eveite (Mn₂(AsO₄)(OH)) / r2SCAN+U and HSE06 / vibrational frequency with the highest IR intensity: 778 1/cm / integrated IR intensity (strongest peak): 762 km/mol / total integrated IR intensity: 4516 km/mol / max. polar LO freq.: 3752 1/cm